{"compound": "α-cristobalite SiO2(101) with a single-silanol density of 4.9 nm⁻²", "system": "band of the bend of CH bonded to two C and Zr (mixed with the C-C stretch of CH bonded to two C and Zr; the highest in wavenumber of 6 such; 2 modes per cell) at the reacting site after the step O-SiMe3* + ZrCp(NMe2)3 → O-Zr(C5H5)(NMe2)2* + SiMe3(NMe2) (earlier: SiMe3(NMe2) binds at O-H and loses NMe2 as HNMe2), cell area 1.6 nm²", "method": "r2SCAN+rVV10", "remark": "not checked against measurements; the product may have lower forms", "integrated IR absorption intensity per cell, polarised along the surface normal [km/mol]": 2.8}